Mo (Im-3m), ordered alloy with La on 1 of 16 Mo sites, neutral Mo15La cell of symmetry Pm-3m, in tension along [100], other stresses relaxed by DFT-r2SCAN -> transverse strain along [010] at 10.5% tensile strain -2.5 %, transverse strain along [010] at 11.2% tensile strain -2.7 %, transverse strain along [010] at 11.9% tensile strain -2.9 %, transverse strain along [010] at 12.5% tensile strain -3.1 %
the reaction MoI4* → MoI3* + I* on Si-terminated Mo3Si(110) precovered with 8.9 Si per nm², 1.35 nm² cell by harmonic transition-state theory on rev-vdW-DF2 (remark: this method missed its lab check on clean surfaces' barriers; may be too fast, as any rise to the separated fragments isn't counted) -> log10 of the forward rate constant in s⁻¹ at 200 °C 10.9, log10 of the forward rate constant in s⁻¹ at 300 °C 11.2, log10 of the forward rate constant in s⁻¹ at 400 °C 11.3, log₁₀ of the surface reaction probability per collision from the gas phase at 300 °C 0.0
amorphous In-Ga mixed oxide with a molar In-to-Ga ratio of 1:2, O atom (neighbours Ga at 1.82 Å (which has 4 O), Ga at 1.84 Å (4 O); 3.78 Å from the defect) at an O vacancy (charge 0; the missing O was bonded to 2 In and 1 Ga; nearest metals In at 1.6 Å, Ga at 1.8 Å, In at 2.7 Å, Ga at 3.0 Å and Ga at 3.3 Å) by r2SCAN with half a core hole (remark: such values missed their lab check; a learned potential made the glass) -> O K-edge absorption onset shift relative to the same atom without the defect -0.24 eV, O K-edge XAS spectral centroid relative to that of the same atom in the absence of the defect -0.15 eV
acetolysis of the Si-N bond of the silicon nitride cluster model SiF3-N(SiH3)2 by acetic acid in aqueous solution, 3 further explicit waters, etchant at 1 mol/L, associative path by r2SCAN-D4/SMD//B3LYP-D4 (remark: this method missed its lab check; the change with temperature is unreliable; another of the molecules may react from a side branch more easily; ωB97M-V's Si-N barriers are far below those from measured etch rates) -> base-10 logarithm of the per-bond Eyring rate in s⁻¹ at 80 °C and an etchant concentration of 1 mol L⁻¹ 5.8
metathesis reaction RuH2Cl2 + SiH4 → RuH3Cl + SiH3Cl in the gas phase by r2SCAN-D4//ωB97X-D3(BJ) (remark: not checked against measurements; DFT didn't confirm the whole path) -> TS enthalpy at 298 K relative to separated reactants (singlet pathway, step 2 of 2) 14.0 kJ/mol
SiO2(101) (α-cristobalite) with a surface hydroxyl density of 4.9 nm⁻² in the form of single silanols, etch step (*CH2)SiF2(CH3) + HF(g) + H2O(g) → *CH3 + H2O(g) + SiF3(CH3)(g) (HF breaking the last Si-C back bond, with H2O as the proton's relay), 1.63 nm² cell by ωB97M-V//r2SCAN+rVV10 with a CCSD(T) cluster correction (remark: not checked against measurements) -> combined adsorption energy of the two reactant molecules before reaction (negative = exothermic) -1.14 eV, reaction energy at infinite separation of both reactants and products -1.20 eV, reaction energy with products still adsorbed, relative to the separated reactants -2.16 eV, energy required to desorb both product molecules into the gas phase 0.97 eV
CH3F on the (100) surface of iridium by detailed balance with unit sticking on optB88-vdW//rev-vdW-DF2 (remark: the same calculation in rev-vdW-DF2 missed its lab check on binding energies) -> lg(k_des/s⁻¹) at T = 200 °C 11.6, lg(k_des/s⁻¹) at T = 300 °C 11.9, lg(k_des/s⁻¹) at T = 400 °C 12.2
amorphous Ga-Zn mixed oxide with a molar Ga-to-Zn ratio of 5:1, Ga atom (bonded to 4 O; 2.85 Å from the defect) at an O vacancy (charge +2; the missing O was bonded to 2 Ga and 1 Zn; nearest metals Zn at 2.1 Å, Ga at 2.4 Å, Ga at 2.6 Å, Ga at 2.9 Å and Ga at 3.2 Å) by LAK on r2SCAN geometries (remark: such values missed their lab check; a learned potential made the glass) -> ⁷¹Ga quadrupolar coupling constant C_Q 24.1 MHz